Calculated properties

crystal & case & functional & remark & result \\
\hline
beta-Si3N4 & Zr_Si & r2SCAN with HSE06 band edges & less sure for a partly filled d or f shell; the host's gap may be too narrow & (0/−1) level relative to the valence band maximum 4.55 eV; (0/−1) level's depth below the conduction band minimum 1.22 eV; (−1/−2) level relative to the valence band maximum 5.20 eV; (−1/−2) level's depth below the conduction band minimum 0.57 eV \\
a free-standing (100) film of 6 cation layers cut from monoclinic (P21/c) Hf0.5Zr0.5O2 & Hf and Zr in alternate planes, with 1 × (O replaced by 2 Cl) on each face per 27 Å² cell & r2SCAN+rVV10 & the same calculation in HSE06 missed its lab check; the k-mesh can miss a band edge & bulk-referenced ionization potential (average of the two surfaces) 9.01 eV \\
methylated amorphous SiO2 with 2.8 × 10¹⁴ Si-CH3/cm² and 1.4 × 10¹⁴ OH/cm² (SiOCH model) & inhibitor layer of pivalic acid (bound by tBuCOOH + OH* → C5H9O2* + H2O), 1.45 nm² cell & ωB97M-V//r2SCAN+rVV10 & r2SCAN+rVV10 missed its lab check on layers' densities and losses; another form might fill its gaps; one patch of a glass that a learned potential made; the slab may have a lower form; this layer may not form & coverage at saturation, defined by site exhaustion or by further molecules gaining over 0.6 eV less than the first 0.7 molecules per nm² \\
amorphous In-Ga-Zn oxide (In:Ga:Zn = 10:1:1) & O atom (bonded to 3 In and 1 Zn; 2.82 Å from the defect) at interstitial H (charge -1; as a hydroxyl; nearest metals Zn at 2.3 Å, Ga at 2.4 Å, In at 2.6 Å, In at 2.6 Å and In at 2.9 Å) & DFT-r2SCAN & not checked against measurements; a learned potential made the glass; it may ionize in a larger cell; metals trap two of the electrons, and in HSE06 such forms are almost never as stable as charge +1; includes a lasting rearrangement of the glass; without the cell's charged background, about 0.2 eV higher per unit of positive charge; with the core hole its sign may differ & O 1s BE shift (initial state only) vs. mean O BE of the defect-free film -0.41 eV; initial-state ΔBE(O 1s) vs. the same atom without the defect 0.16 eV \\
AlHF2_ads → AlF2_ads + H_ads on aluminum-terminated Al3Ta(110) & - & optB88-vdW//rev-vdW-DF2 & the same calculation in rev-vdW-DF2 missed its lab check; the top lies below the separated reactants or products & forward barrier E_a,fwd, referenced to the adsorbed reactant 0.64 eV; saddle-point energy with respect to the gaseous reactant -1.46 eV \\
clean α-Al2O3(0001) slab & C atom (in CH3; bonded to 3 H, and to Al of the surface; one of 2 alike) of reacted GaMe3 (split into CH3Ga (on O) and 2 × CH3 (on Al)), coverage 0.73 per nm² & r2SCAN+rVV10 & other products may be lower & min. C-H bond distance 1.09 Å; longest C–H bond 1.10 Å; adsorbate–substrate bond distance d(C–Al) 1.96 Å; height above the topmost non-hydrogen atom of the adsorbate-free surface 2.5 Å \\
electron-attachment-induced fragmentation of gaseous B(OH) into OH⁻ and a neutral boron atom & - & ωB97M-V//ωB97X-D3(BJ) & not checked against measurements & 0 K thermochemical threshold energy 5.14 eV \\
clean Ru(0001) surface versus an a-SiO2 surface with 4.1 OH groups per nm² & initial uptake of RuO4 after the inhibitor butanal (100 Pa; a full layer wherever it stays), precursor at 10 Pa & transition-state theory on r2SCAN+rVV10 (no better than guessing on published processes) & this method missed its lab check on sticking probabilities; first steps on ideal surfaces, not a film's selectivity; one patch of a glass that a learned potential made; the limits are for a further step that takes 1 s or no time; the slab has a lower form; this approach missed its lab check on selectivity & lower bound on log10 of the ratio of uptake rates, Ru(0001) to SiO2, at 150 °C 11.3; lower bound on log10 of the ratio of uptake rates, Ru(0001) to SiO2, at 250 °C 10.0; lower bound on log10 of the ratio of uptake rates, Ru(0001) to SiO2, at 350 °C 8.9; upper bound for the uptake rate on Ru(0001) relative to that on SiO2, as log10, at 150 °C 23.4; upper bound for the uptake rate on Ru(0001) relative to that on SiO2, as log10, at 250 °C 22.0; upper bound for the uptake rate on Ru(0001) relative to that on SiO2, as log10, at 350 °C 20.9 \\